C (Fd-3m), Au on C's site, charge +1, spin 1, about C3v symmetry, nucleus: Au with 7 C at 1.90 to 2.52 Å, part of the defect and with the most spin
functional: hybrid DFT (HSE06)
remark: transition-metal guests' couplings missed their lab check; the orbital term is left out, and may be large
principal ¹⁹⁷Au hyperfine value (smallest in size): -44.4 MHz
principal ¹⁹⁷Au hyperfine value (middle in size): -44.4 MHz
principal ¹⁹⁷Au hyperfine value (largest in size): -110 MHz
core-polarization part of the isotropic ¹⁹⁷Au hyperfine coupling: -10.1 MHz